Simulation summary

TiPd2 (I4/mmm) by WC (remark: without LO-TO splitting) → highest-frequency Γ mode without LO–TO splitting 207 cm⁻¹
calcium magnesium cadmium oxide CaMg2CdO4 (No. 65) by PBEsol (remark: doubtful: two programs disagree under PBEsol) → lowest zone-centre optic mode frequency (negative when imaginary) 98.52 cm⁻¹
Bi4CsKMg4Rb2 (No. 107) by AM05 → volume per atom 36.3 A^3/atom
Zr4InC2S (P-6m2) by SevenNet-0 (machine-learned potential) → second-order elastic constant C44 48.23 GPa, ν_VRH 0.331, longitudinal acoustic velocity (polycrystalline average) 5.470 km/s, vt (polycrystal) 2.752 km/s, elastic Debye temperature θD 356.4 K
BrC2CsN2 (No. 166) by HSE06 → average electron effective mass 0.97 m_0
As4Ga4InSb (No. 44) by B3LYP → theoretical Eg 0.83 eV
Al5BiP3Sb (No. 160) by LDA → volume per atom 23.5 A^3/atom
zirconium niobium tantalum germanide ZrNbTa2Ge2 (No. 99) by r2SCAN → near-Fermi-level density of states (DOS, window half-width ≈ 0.2 eV) 0.404 states/eV per atom, ħω_p (directional average) 4.146 eV, ωp (basal plane) 4.692 eV, intraband plasma frequency ωp (E ∥ c) 2.748 eV, ρ0λ averaged over transport directions 17.32 10⁻¹⁶ Ω m², (ρλ)_ab 14.56 10⁻¹⁶ Ω m²
Be3Cd3Se4Te2 (No. 156) by r²SCANh → volume per atom 24.6 A^3/atom
Mg5ZnO6 (P-6m2), at 4 GPa by r2SCAN → a-axis lattice constant 3.446 Å, unit-cell parameter c 12.51 Å, density 3.651 g/cm³, mean nearest-neighbor separation 1.990 Å, min. O–1NN distance 1.990 Å, maximum first-shell bond length around oxygen 2.126 Å
hafnium zirconium vanadium nitride Hf2ZrVN4 (No. 187), on the lattice of Hf2ZrTiN4 by PBEsol → room-temperature resistivity 89.1 μΩ cm
CaAsPN4 (Cc) by PBEsol → average electron effective mass 0.62 m_0